First-principles data

With r2SCAN meta-GGA, we obtain for Ba7Cl2F12 [P-6, No. 174] a G of 25 GPa and an elastic modulus of 65 GPa.